Simulation summary

Calculations on Fe₂Pd₃Ni (C2/m, no. 12) with PBEsol yield a DOS within ~0.2 eV of EF of 0.917 states/eV per atom, a spin polarization around the Fermi energy of -68.07 %, a modulus of rigidity (Hill average) of 83.97 GPa, a polycrystalline Young's modulus (Hill) of 220.7 GPa, a largest atomic spin magnetic moment of 3.068 Bohr magnetons and a νH of 0.314.

With HSE12s, we obtain for Mg₄Co (I4/m, no. 87) a DOS within ~0.2 eV of EF of 0.247 states/eV per atom.

With PBEsol, we obtain for RuB (P63/mmc) a DOS within ~0.2 eV of EF of 0.248 states/eV per atom, a Fermi velocity averaged over the Fermi surface of 6.837 10⁵ m/s, a direction-averaged Drude plasma frequency of 5.637 eV, a free-carrier plasma energy in the ab plane of 6.605 eV, an unscreened plasma frequency along c of 2.842 eV and a (ρλ)_avg over directions of 11.04 10⁻¹⁶ Ω m².

Calculations on TiVB₄ (Immm, no. 71) with r2SCAN yield a DOS within ~0.2 eV of EF of 0.297 states/eV per atom, a direction-averaged Drude plasma frequency of 5.401 eV and a (ρλ)_avg over directions of 9.906 10⁻¹⁶ Ω m².